monoclinic yttrium disilicate (#11) by GGA-PBEsol → static k value 9.9
cubic cadmium sulfide (#216) by GGA-PBE (remark: doubtful) → static k value 10.3; vs experiment: CdS (P63mc): static permittivity 9.53 (compressional-mode transducer orientation)
tetragonal zinc selenide (#129), (001)-plane biaxial strain: -3% by PBE+D3(BJ) → static k value 11.8; vs experiment: unstrained ZnSe (F-43m): static permittivity 9.1 (clamped)
tetragonal perovskite lead titanate, uniaxial strain ε = -0.75% along [110] by GGA-PBE → static k value 31.9; vs experiment: unstrained PbTiO3 (perovskite, P4mm): static permittivity 190 (practical ceramic, possibly modified)
Sc2GaAlSe6 (R3) by GGA-PBEsol (remark: doubtful) → static k value 26.8
W3MoS8 (P-6m2), -0.75% biaxial strain in the (0001) plane by PBE+D3(BJ) → static k value 11.9
K2NaCl3 (P-3m1), +1.2% biaxial strain in the (0001) plane by GGA-PBE → static k value 6.4
monoclinic YScSi₂O₇ (#5) by GGA-PBEsol → static k value 10.2
monoclinic Sc₃Ga₂AlN₆ (#8), (100) in-plane biaxial strain of +1.6%, no out-of-plane cell relaxation by GGA-PBE → static k value 14.2
hexagonal ordered In₀.₅Ga₀.₅S (#187) by PBE+D3(BJ) (remark: doubtful) → static k value 9.4
Al2PAs (P-4m2), +3% shear strain between [100] and [001] by GGA-PBE → static k value 11.0
LiH2N (Fddd) by PBE+D3(BJ) → static k value 6.2